[harmonic transition-state theory on rev-vdW-DF2] dissociation of adsorbed SiBrI₃ into adsorbed SiBrI₂ and adsorbed I on the Si-terminated (021) surface of ZrSi₂ (c < a < b setting) (remark: this method missed its lab check on barriers; an adsorbed state has a lower form, perhaps behind a barrier; no saddle, as the path falls straight to the products): log10 of the forward rate constant in s⁻¹ (200 °C) = 11.9, log10 of the forward rate constant in s⁻¹ (300 °C) = 11.9, log10 of the forward rate constant in s⁻¹ (400 °C) = 11.9
[harmonic transition-state theory on optB88-vdW//rev-vdW-DF2] CH₃F* dissociation to CH₃* + F* at the (100) surface of iridium (remark: the same calculation in rev-vdW-DF2 missed its lab check on barriers): log10 of the forward rate constant in s⁻¹ (200 °C) = -1.6, log10 of the forward rate constant in s⁻¹ (300 °C) = 0.9, log10 of the forward rate constant in s⁻¹ (400 °C) = 2.7, log10 of the backward rate constant in s⁻¹ (300 °C, per site at unit coverages) = -4.0, log10 of the reaction probability per collision from the gas (300 °C) = -11.0
[harmonic transition-state theory on RPBE//rev-vdW-DF2] Rh(CH₃)(CO)₂(a) → Rh(CO)₂(a) + CH₃(a) on the rhodium (100) surface: log10 of the forward rate constant in s⁻¹ (200 °C) = 12.3, log10 of the forward rate constant in s⁻¹ (300 °C) = 12.4, log10 of the forward rate constant in s⁻¹ (400 °C) = 12.5, log10 of the backward rate constant in s⁻¹ (300 °C, per site at unit coverages) = 9.9
[harmonic transition-state theory on rev-vdW-DF2] reaction Hf(N(CH3)2)2Cp(NH)* → Hf(N(CH3)2)2(Cp)* + NH* on Hf/N-terminated HfN(100) (remark: this method missed its lab check on barriers; the barrier may be far too high, as the path may not begin at the reactant's lowest pose; only an estimate, as no saddle converged): log10 of the forward rate constant in s⁻¹ (200 °C) = -5.4, log10 of the forward rate constant in s⁻¹ (300 °C) = -2.2, log10 of the forward rate constant in s⁻¹ (400 °C) = 0.1, log10 of the backward rate constant in s⁻¹ (300 °C, per site at unit coverages) = 9.0
[harmonic transition-state theory on rev-vdW-DF2] reaction MoO₂I₂* + B* → MoO₂I* + BI* on Mo(321) precovered with 16.2 B per nm², surface cell area 1.11 nm² (remark: this method missed its lab check on clean surfaces' barriers; it may split as it lands; the search may have missed a lower arrangement of the layer; may be too fast, as any rise to the separated fragments isn't counted): log10 of the forward rate constant in s⁻¹ (200 °C, per site at unit coverages) = 5.5, log10 of the forward rate constant in s⁻¹ (300 °C, per site at unit coverages) = 6.8, log10 of the forward rate constant in s⁻¹ (400 °C, per site at unit coverages) = 7.8
[harmonic transition-state theory on rev-vdW-DF2] the reaction SiH3Cl* → SiH2Cl* + H* on Ni/Si-terminated NiSi(111) precovered with 1.9 (EtCp) per nm², 1.54 nm² cell (remark: this method missed its lab check on clean surfaces' barriers; an adsorbed state may be short-lived; no saddle, as the path falls straight to the products): log10 of the forward rate constant in s⁻¹ (200 °C) = 10.8, log10 of the forward rate constant in s⁻¹ (300 °C) = 11.0, log10 of the forward rate constant in s⁻¹ (400 °C) = 11.2
[harmonic transition-state theory on rev-vdW-DF2] reaction RuO(EtCp)* → Ru(EtCp)* + O* on Ru(10-15) precovered with 11.8 O per nm², surface cell area 1.35 nm² (remark: this method missed its lab check on clean surfaces' barriers; the layer rearranges into a higher form than its reference, and a lower one may exist; the search may have missed a lower arrangement of the layer; may be too fast, as any rise to the separated fragments isn't counted): log10 of the forward rate constant in s⁻¹ (200 °C) = 2.4, log10 of the forward rate constant in s⁻¹ (300 °C) = 4.2, log10 of the forward rate constant in s⁻¹ (400 °C) = 5.5
[harmonic transition-state theory on r2SCAN+rVV10//rev-vdW-DF2] MoI₄* → MoI₃* + I* on Si-terminated tetragonal MoSi₂(112) with 16.9 preadsorbed Si atoms/nm², surface cell area 1.24 nm² (remark: the same calculation in rev-vdW-DF2 missed its lab check on clean surfaces' barriers; the surface itself rearranges; the layer rearranges into a lower form than its reference; the layer has a lower arrangement that the search missed; counts from the reactant's rearranged layer; may be too fast, as any rise to the separated fragments isn't counted): log10 of the forward rate constant in s⁻¹ (200 °C) = 9.9, log10 of the forward rate constant in s⁻¹ (300 °C) = 10.4, log10 of the forward rate constant in s⁻¹ (400 °C) = 10.7